[r2SCAN] wolfram in Im-3m, ordered alloy with Ag substituting for 1 of 16 W atoms, neutral W15Ag cell of symmetry Pm-3m, in tension along [100], other stresses relaxed: transverse strain (perpendicular to the load and to [010], at 15% tensile strain) = -4.9 %, transverse strain (perpendicular to the load and to [010], at 16.3% tensile strain) = -5.4 %, transverse strain (perpendicular to the load and to [010], at 17.5% tensile strain) = -5.8 %, transverse strain (perpendicular to the load and to [010], at 18.1% tensile strain) = -6.1 %, transverse strain (perpendicular to the load and to [010], at 18.8% tensile strain) = -6.5 %, transverse strain (perpendicular to the load and to [010], at 20% tensile strain) = -7.1 %
[r2SCAN] orthorhombic nickel trialuminide in Pnma, cementite-type structure, axes c < a < b, in tension along [010], other stresses relaxed (remark: past the first instability in r2SCAN): transverse strain (along [100], at 12.5% tensile strain) = -7.6 %, transverse strain (along [100], at 13.5% tensile strain) = -8.6 %, transverse strain (along [100], at 15% tensile strain) = -10.5 %, transverse strain (along [100], at 17.5% tensile strain) = -15.0 %
[r2SCAN] cubic elemental ruthenium in Fm-3m, under a constant hydrostatic tension of 2 GPa, in tension along [100], other stresses relaxed, stress and strain counted from the hydrostatic state (remark: past the first instability in r2SCAN): transverse strain (perpendicular to the load and to [010], at 7.5% tensile strain) = -2.0 %, transverse strain (perpendicular to the load and to [010], at 10% tensile strain) = -2.6 %, transverse strain (perpendicular to the load and to [010], at 12.5% tensile strain) = -3.1 %, transverse strain (perpendicular to the load and to [010], at 15% tensile strain) = -3.5 %, transverse strain (perpendicular to the load and to [010], at 17.5% tensile strain) = -3.9 %, transverse strain (perpendicular to the load and to [010], at 20% tensile strain) = -4.4 %
[r2SCAN] cubic magnesium aluminium oxide in Fd-3m, spinel structure, in tension along [110], other stresses relaxed (remark: past the first instability in r2SCAN): transverse strain (perpendicular to the load and to [001], at 32.5% tensile strain) = 0.3 %, transverse strain (perpendicular to the load and to [001], at 35% tensile strain) = 0.2 %, transverse strain (perpendicular to the load and to [001], at 37.5% tensile strain) = 0.2 %, transverse strain (perpendicular to the load and to [001], at 40% tensile strain) = 0.2 %